compound, space group, functional, volume [Å3/atom]
Ir2NbGa, I4/mmm, r²SCAN, 15.0